Computed values

## cubic YMg (100)/orthorhombic Na$_{3}$AgO$_{2}$ (001) stack
r2SCAN+rVV10 results
shortest distance across: 2.07 Å
interface dipole: 2.56 eV

## rhombohedral Bi (0001)/cubic SnTe (111) stack
r2SCAN+rVV10 results
shortest distance across: 3.30 Å
interface dipole: -0.06 eV